DFT results

According to r2SCAN meta-GGA, F2O3ScTa (Pba2) has a net spin moment of 0.00 μ_B/atom.